DFT results

Task: estimate the r2SCAN meta-GGA result for TaSrCl₇ in #11.
Answer: average volume per atom 25 Å3/atom

Task: estimate the SevenNet-0+D3(BJ) (machine-learned potential) result for C₄H₆I₂N₂Zn in #63 (under 2 GPa pressure) (remark: without LO-TO splitting).
Answer: top zone-centre optical mode 3222 cm^-1

Task: estimate the HISS result for Sc2PtCu2 in I4/mmm.
Answer: calculated band gap 0.0 eV

Q: What does DFT (PBEsol) give for Ni₈W in #139?
A: The single-crystal elastic constant C33 is 331.4 GPa, the single-crystal elastic constant C44 is 148.7 GPa, the VRH Poisson's ratio is 0.317, the longitudinal wave velocity of the polycrystalline aggregate is 5.899 km/s, the transverse elastic wave velocity in the polycrystal is 3.051 km/s and the Debye temperature ΘD from the average sound velocity is 459.3 K.

Task: estimate the SevenNet-0 (machine-learned potential) result for La₃MgS in #47 (remark: doubtful: it relaxed to a cell whose proportions differ from the given one's by over 8%).
Answer: lowest optical-branch frequency at the BZ center (negative for an imaginary mode) 40.49 cm^-1

Q: What does HSE06 hybrid DFT give for AlCr₂ScO₆ in #146 ([0001] axis strained by +1.6%, remaining dimensions unchanged)?
A: The calculated band gap is 4.4 eV.

Task: estimate the r2SCAN meta-GGA result for Ta₄BaC₆ in #123.
Answer: E_f 0.4 eV per atom

Task: estimate the DFT (PBEsol) result for AlCd₂AgSe₄ in #1 (58% unlike-species pairs, P1 ordering) (remark: doubtful: the gap is so narrow that the bands may be crossed or inverted).
Answer: calculated band gap 0.1 eV